Computed values

## Hf2PtS4Se2 (P3m1)
rVV10 results
hole effective mass (harmonic mean over directions): 1.581 m_0
modulus of rigidity (Hill average): 25.61 GPa
polycrystalline Young's modulus (Hill): 63.69 GPa
elastic stiffness constant C11: 137.0 GPa
elastic stiffness constant C12: 32.32 GPa